{"formula": "a-In–Ga–Zn–O with cation ratio In:Ga:Zn = 2:1:2", "case": "In atom (bonded to 4 O; to 5 O without the defect; 2.44 Å from the defect) at an O vacancy (charge +2; the missing O was bonded to 2 In, 1 Ga and 1 Zn; nearest metals Ga at 2.1 Å, Zn at 2.4 Å, In at 2.4 Å, In at 2.7 Å and Ga at 3.0 Å)", "xc": "HSE06 on r2SCAN geometries", "remark": "such values missed their lab check, which had only other elements; a learned potential made the glass; includes a lasting rearrangement of the glass", "quadrupole coupling C_Q of ¹¹⁵In [MHz]": 245}
{"formula": "a-Ga-Zn-O (cation ratio Ga:Zn = 1:5)", "case": "O atom (bonded to 1 Ga and 3 Zn; 2.79 Å from the defect) at an O vacancy (charge +2; the missing O was bonded to 2 Ga and 1 Zn; nearest metals Zn at 2.3 Å, Ga at 2.9 Å, Ga at 2.9 Å, Zn at 3.0 Å and Zn at 3.2 Å)", "xc": "r2SCAN meta-GGA", "remark": "not checked against measurements; a learned potential made the glass; includes a lasting rearrangement of the glass; without the cell's charged background, about 0.2 eV higher per unit of positive charge; with the core hole its sign may differ", "initial-state O 1s binding-energy shift (relative to its element's mean in the defect-free film) [eV]": 0.78, "initial-state O 1s binding-energy shift (relative to the same atom without the defect) [eV]": 0.35}
{"formula": "oxidation of the Si-Si bond of SiF-Si by H2O2 with HF in water, at a corner of a ten-atom silicon cage capped with H as on a (111) face (cluster model)", "case": "3 extra explicit H2O, preassociated etchant at 1 mol/L, multistep oxidation", "xc": "PBE0-D3(BJ)/SMD//B3LYP-D4", "remark": "this method missed its lab check", "Gibbs energy of the reactant complex relative to the separated reactants (25 °C) [kJ/mol]": 19.9, "Gibbs energy of the first transition state relative to the separated reactants (Si-O forms and H transfer, 25 °C) [kJ/mol]": 73.0, "Gibbs energy of the second transition state relative to the separated reactants (Si-O forms, Si-Si breaks, O-O breaks and H transfer, 25 °C) [kJ/mol]": 74.3, "Gibbs energy of the product complex relative to the separated reactants (25 °C) [kJ/mol]": -457.5}
{"formula": "InGaZnO4", "sg": "P2/m", "case": "Mg on Zn's site next to N on O's site, with its cations ordered, on the O site with 2 Ga + 2 Zn neighbours at a mean 1.99 Å, net spin 1 μB at charge +2 and 0 μB at charge +1, in a metastable form at charge +1", "xc": "HISS + one-dimensional multiphonon theory with HSE06 coupling", "remark": "one charge is never the lowest (negative U); the pair isn't bound at some charges; such values missed their lab check badly, and real capture can be far faster", "direct multiphonon capture cross-section at 300 K (hole capture at charge +1) [cm²]": 7.8e-20}
{"formula": "monoclinic ZrO2", "case": "Ga-Cl pair (GaZr–ClO), charge -1, spin 1/2, on the O site with 3 Zr at a mean 2.09 Å, about C1 symmetry, nucleus: Zr with 7 O at 2.05 to 2.30 Å, 5.64 Å from the atom with the most spin", "xc": "HSE06 hybrid DFT", "remark": "hardly checked against measurements for such a metal; this charge is never the stable one; much of the isotropic part may be the PAW potential's error; the isotropic part is numerically unsure by about 3 MHz; the orbital term is left out, and may be large; the isotropic part lacks core polarization", "isotropic ⁹¹Zr hyperfine coupling a [MHz]": -6.35}
{"formula": "clean Mo(110) surface after addition of 10.7 H/nm²", "case": "recoil ejection of H from the surface, momentum imparted along the outward normal to the topmost atom, H, held to the surface by 3 H-Mo bonds, 0.84 nm² surface cell at 0 K", "xc": "r2SCAN+rVV10 on r2SCAN geometries", "remark": "the same calculation in r2SCAN missed its lab check on differences between elements' cohesive energies", "frozen-atom removal energy (to take neutral H far away with every atom frozen) [eV]": 3.22}
{"formula": "O in-diffusion at Si-terminated Mo3Si(110)", "case": "1.5 O atoms/nm², from the lowest-energy site within 2.15 Å below the surface to the lowest-energy site at a depth of 2.15–4.3 Å", "xc": "rev-vdW-DF2", "remark": "not checked against measurements; not the effective barrier, as the route passes a lower minimum that would trap the atom", "energy of the saddle point relative to the starting site (without zero-point energy) [eV]": 0.72}
{"formula": "otherwise hydrogen-covered silicon (110) surface", "case": "reaction Cl* + H* → HCl(g) (recombinative desorption) at two top atoms that face each other across a trough (Si-Cl and Ge-H), periodic surface cell, 1.25 nm²", "xc": "r2SCAN+rVV10", "Cl-H distance at the transition state (a bond that the reaction forms) [Å]": 1.35, "Ge-H distance at the transition state (a bond that the reaction breaks) [Å]": 2.19, "Si-Cl distance at the transition state (a bond that the reaction breaks) [Å]": 3.22, "lower bound on the transition state's imaginary frequency [cm-1]": 163}
{"formula": "RuSi", "sg": "Pm-3m, No. 221", "case": "one excess Pt atom, on a Si site, having kicked out the Si atom", "xc": "r2SCAN meta-GGA", "magnetic moment of Pt [μB]": 0, "relaxation volume [Å³]": 29.6, "shortest Pt-Si distance [Å]": 2.57, "shortest Pt-Ru distance [Å]": 2.64}
{"formula": "monolayer of SnS-type Pb2STe whose upper sublayer holds Pb and S and whose lower sublayer holds Pb and Te", "case": "relaxed from a polar start", "xc": "GGA-PBEsol", "remark": "not checked against measurements", "lattice constant along the armchair axis [Å]": 4.516, "lattice constant along the zigzag axis [Å]": 4.370, "thickness between its outer atomic planes [Å]": 2.98, "polar displacement of the metals along the armchair axis [Å]": 0.241, "in-plane 2D polarization [pC/m]": 163, "electrostatic potential step (vacuum above minus below) [V]": 0.203}
{"formula": "Si2N2O", "sg": "Cmc2_1, No. 36", "case": "Cu at the Si position (CuSi), charge -3, atom: Si with 1 O at 1.55 Å and 3 N at 1.77 to 1.78 Å, 3.1 Å from the defect", "xc": "r2SCAN meta-GGA", "Bader charge of Si (ground state) [e]": 3.11, "change in the Bader charge of Si (from the perfect crystal) [e]": -0.04}
{"formula": "fourth transition state in the aqueous oxidation of the Ge-Ge bond of Ge(OH)3-GeH3 (a cluster model of germanium) by peracetic acid with HF", "case": "3 further explicit waters, etchant at 1 mol/L, its parts already together, multistep oxidation; at this point: Ge-O forms, Ge-Ge breaks, O-O breaks and H transfer", "xc": "ωB97M-V/SMD//B3LYP-D4", "Ge-Ge Wiberg bond order (bond to the leaving group)": 0.63, "intrinsic atomic orbital charge on the central Ge [e]": 1.44, "intrinsic atomic orbital charge on the leaving Ge [e]": 0.30}
{"formula": "TiAl", "sg": "P4/mmm, No. 123", "case": "(101) cleavage, L10 phase, interplanar spacing 1.42 Å at the cut, each face terminated by both Ti and Al", "xc": "r2SCAN meta-GGA", "remark": "r2SCAN probably overstates the clean faces' magnetism", "rigid separation energy (at a rigid opening of 1.05 Å) [J/m²]": 2.031, "rigid separation energy (at a rigid opening of 1.4 Å) [J/m²]": 2.684, "rigid separation energy (at a rigid opening of 1.9 Å) [J/m²]": 3.364, "rigid separation energy (at a rigid opening of 2.6 Å) [J/m²]": 3.902, "rigid separation energy (at a rigid opening of 3.6 Å) [J/m²]": 4.181, "rigid separation energy (rigidly separated, far apart) [J/m²]": 4.286}
{"formula": "TiSi(210) slab with one As atom substituted at the Ti site 3.1 Å below its Si/Ti-terminated surface", "case": "axes labelled so that b < c < a, relaxed As sits off its lattice site", "xc": "rev-vdW-DF2", "height of As above the clean surface's top atoms [Å]": -2.26, "displacement of As from the lattice site [Å]": 1.03, "distance from As to the nearest Si [Å]": 2.45, "distance from As to the nearest Ti [Å]": 2.50, "Bader charge of As [e]": -0.75, "largest displacement of a host atom [Å]": 0.80}
{"formula": "alpha-Al2O3", "case": "interstitial Ta (Ta(i)), total spin moment of 2 μB in the +1 charge state and 1 μB in the 0 charge state", "xc": "HSE06 + one-dimensional multiphonon theory", "remark": "other routes probably dominate; such values missed their lab check badly, and real capture can be far faster", "direct multiphonon capture cross-section at 300 K (electron capture at charge +1) [cm²]": 4.2e-15, "direct multiphonon capture cross-section at 150 K (electron capture at charge +1) [cm²]": 8.5e-15, "direct multiphonon capture cross-section at 450 K (electron capture at charge +1) [cm²]": 2.6e-15, "direct multiphonon capture coefficient at 300 K (electron capture at charge +1) [cm³/s]": 7.8e-08, "activation energy of the capture cross-section near 300 K (electron capture at charge +1) [eV]": -0.03}
{"formula": "isolated In adatom on a 1T-HfS2 monolayer", "xc": "GGA-PBEsol", "remark": "the same calculation in r2SCAN+rVV10 missed its lab check on barriers", "hopping diffusion barrier in the easiest direction [eV]": 0.130}
{"formula": "reaction SiHCl3* → SiHCl2* + Cl* on Ni/Si-terminated NiSi(111) with 1.9 dmap (1-dimethylamino-2-propoxide) per nm² preadsorbed", "case": "1.54 nm² cell, dmap: 1-dimethylamino-2-propoxide", "xc": "RPBE//rev-vdW-DF2", "remark": "the layer has a lower arrangement that the search missed; the saddle is mainly another motion than the bond's breaking", "reverse activation barrier from the separately adsorbed products [eV]": 2.35}
{"formula": "a-Ga-Zn-O (cation ratio Ga:Zn = 2:1)", "case": "Zn atom (bonded to 4 O; 3.34 Å from the defect) at an O vacancy with two H 3.4 and 5.8 Å away (charge +2; as one H on metal and a hydroxyl; the missing O was bonded to 2 Ga and 1 Zn; the metals nearest to the vacant site are Ga at 1.7 Å, Ga at 2.0 Å, Zn at 2.2 Å, Ga at 3.3 Å and Zn at 3.4 Å)", "xc": "r2SCAN meta-GGA", "remark": "such values missed their lab check; a learned potential made the glass; includes a lasting rearrangement of the glass", "quadrupole coupling C_Q of ⁶⁷Zn [MHz]": -13.8, "field-gradient asymmetry η": 0.40}
{"formula": "unmodified tantalum (110)", "case": "ordered monolayer of the thiol C11H25NS (R-SH → RS* + ½ H2, R = 11-aminoundecyl)", "xc": "rev-vdW-DF2", "remark": "not checked against measurements; a small difference, which magnifies errors", "reaction energy per added molecule (on going from 3.72 to 4.35 per nm², negative if favourable) [eV]": -3.3, "reaction energy per added molecule (on going from 4.35 to 5.21 per nm², negative if favourable) [eV]": -3.0}
{"formula": "(101) surface of α-cristobalite SiO2 with a single-silanol density of 4.9 nm⁻²", "case": "etch step (*NH)SiF3 + H2O(g) → *NH2 + SiF3(OH)(g) (H2O breaking the last Si-N back bond), supercell cross-section 1.63 nm²", "xc": "transition-state theory on HSE06-D3(BJ)//r2SCAN+rVV10 with a CCSD(T) cluster correction", "remark": "r2SCAN+rVV10 missed its lab check on barriers; the reference surface relaxed to a lower form", "log10 of the rate of crossing the barrier in s⁻¹ (from the gas at 1 Torr, per free site, 25 °C)": -13.6, "log10 of the rate of crossing the barrier in s⁻¹ (from the gas at 1 Torr, per free site, 250 °C)": -7.1, "log10 of the rate of crossing the barrier in s⁻¹ (from the gas at 1 Torr, per free site, 600 °C)": -3.5}
{"formula": "Ti2CN", "sg": "I41/amd", "case": "Cd on N's site, an ordered alloy", "xc": "PBEsol on r2SCAN geometries", "remark": "not checked against measurements", "solution energy (against bulk Cd and N2) [eV]": 8.80}
{"formula": "amorphous In-Zn oxide (In:Zn = 1:3)", "case": "O atom (bonded to 1 In and 3 Zn at 1.96 to 2.30 Å), defect-free, quenched sample 5", "xc": "r2SCAN with semicore states", "remark": "such values missed their lab check; a learned potential made the glass", "quadrupole coupling C_Q of ¹⁷O [MHz]": 2.46}
{"formula": "H at a subsurface interstitial site of FM Ni(111)", "case": "H coverage 10.5 atoms/nm² (5 per cell), most weakly bound atom at its most stable subsurface site within 2.15 Å of the surface, the rest staying adsorbed", "xc": "r2SCAN+rVV10 on rescaled rev-vdW-DF2 geometries", "remark": "the same calculation in rev-vdW-DF2 missed its lab check on pure metals", "energy relative to H on the surface [eV]": 0.63}
{"formula": "reaction Ru(EtCp)2* → Ru(EtCp)* + (EtCp)* on Al/Ru-terminated RuAl(110)", "xc": "r2SCAN+rVV10//rev-vdW-DF2", "remark": "this method puts whole depositions too far uphill; the slab's lower magnetic state isn't used", "reaction energy (each species adsorbed separately) [eV]": -2.02}
{"formula": "Rh(hfac)(CO)2 adsorbed on Rh(211) precovered with 5.6 Al per nm²", "case": "1.78 nm² cell, hfac: hexafluoroacetylacetonate", "xc": "rev-vdW-DF2", "remark": "this method missed its lab check on clean surfaces; it may split as it lands; it binds differently on the clean surface", "change in adsorption energy from the clean surface (positive if weaker) [eV]": -1.58}
{"formula": "polar o-phase (Pca21) HfO2 (010) film with 6 layers of metal ions and vacuum on both sides", "case": "polar axis c, 2×1 cell, bare, doped with 1 Al for Hf and 1 interstitial H per 53 Å² cell, dopants in the second cation layer at the face with the higher vacuum level before doping", "xc": "r2SCAN+rVV10", "remark": "not checked against measurements", "mean change on doping in the bond vectors of cation layer 1 (counted from the face with the higher vacuum level before doping) [Å]": 0.11, "mean change on doping in the bond vectors of cation layer 2 (counted from the face with the higher vacuum level before doping) [Å]": 0.25, "mean change on doping in the bond vectors of cation layer 3 (counted from the face with the higher vacuum level before doping) [Å]": 0.59, "mean change on doping in the bond vectors of cation layer 4 (counted from the face with the higher vacuum level before doping) [Å]": 0.08, "mean change on doping in the bond vectors of cation layer 5 (counted from the face with the higher vacuum level before doping) [Å]": 0.04, "mean change on doping in the bond vectors of cation layer 6 (counted from the face with the higher vacuum level before doping) [Å]": 0.02}
{"formula": "CaSi2", "sg": "R-3m, No. 166", "case": "vacancy-Cl pair (V(Ca)–Cl(i))", "xc": "RPBE + defect scattering theory", "remark": "not checked against measurements", "residual resistivity in the dilute limit (averaged over directions) [μΩ cm per at.%]": 66.4}
{"formula": "(111) facet of Y2O3 in the bixbyite structure, hydroxylated to 3.1 bridging OH per nm²", "case": "surface Y atom (bonded to 6 O, and to O of the adsorbate; 1.5 Å below the adsorbate-free surface's top heavy atom; one of 2 alike) beside reacted HCOOH (split into CHO2 (on Y) and H (on O)), 0.52 nm⁻² coverage", "xc": "r2SCAN ΔSCF on r2SCAN+rVV10 geometries", "remark": "its lab check passed, but had no case like this; other products may be lower; less sure for a transition metal in a compound", "core-level Y 3d5/2 binding-energy shift (relative to the substrate's own line) [eV]": 0.53, "initial-state part of the Y 3d5/2 shift (relative to the substrate's own line) [eV]": 0.53, "final-state (screening) part of the Y 3d5/2 shift (relative to the substrate's own line) [eV]": 0.00}
{"formula": "isolated Ru adatom on one Pd layer pseudomorphic with Cu(100)", "xc": "transition-state theory on PBEsol with r2SCAN+rVV10's prefactor", "remark": "not checked against measurements; the adatom is metastable, as it's lower once it enters or rearranges the surface; the adatom is partly embedded, or the surface buckles under it; probably depends on the cell's size; the added element's arrangement is assumed; the prefactor is assumed, and may be tenfold off", "rate per path of exchange with a surface atom (25 °C) [s⁻¹]": 51000, "rate per path of exchange with a surface atom (100 °C) [s⁻¹]": 1.9e+06, "rate per path of exchange with a surface atom (250 °C) [s⁻¹]": 1.2e+08, "rate per path of exchange with a surface atom (400 °C) [s⁻¹]": 1.2e+09}
{"formula": "zircon (ZrSiO4)", "case": "P-N pair (PSi–NO), charge -2, Cs symmetry, local vibrational mode: the 2nd highest of 3, in a phonon gap", "xc": "HSE06 at r2SCAN's lattice", "remark": "its lab check passed, but had no case like this", "harmonic wavenumber [cm-1]": 795}
{"formula": "a-In-Zn-O (cation ratio In:Zn = 1:5)", "case": "O atom (bonded to 2 In and 2 Zn; 3.43 Å from the defect) at an O vacancy holding one H (charge +1; as H on metal; the missing O was bonded to 4 Zn; nearest metals Zn at 1.9 Å, Zn at 2.0 Å, Zn at 2.1 Å, Zn at 2.1 Å and Zn at 3.5 Å)", "xc": "HSE06 on r2SCAN geometries", "remark": "such values missed their lab check; a learned potential made the glass", "quadrupole coupling C_Q of ¹⁷O [MHz]": 1.55}
{"formula": "a-HfO2 on a-SiO2", "case": "O atom (bonded to 1 O at 1.45 Å, 1 Si at 1.75 Å and 1 Hf at 2.33 Å; bonded to the added O; 1.7 Å into the amorphous SiO2 from the interface) at interstitial O (charge 0; 2.2 Å into the amorphous SiO2 from the interface) in a stack", "xc": "PBEsol ΔSCF on HSE06 geometries", "remark": "atoms' shifts narrowly missed their lab check; one small model of the interface; a final state kept from drawing electrons into an empty level", "core-level O 1s binding-energy shift (relative to the same atom without the defect) [eV]": 1.45, "initial-state part of the O 1s shift (relative to the same atom without the defect) [eV]": 1.75, "final-state (screening) part of the O 1s shift (relative to the same atom without the defect) [eV]": -0.30}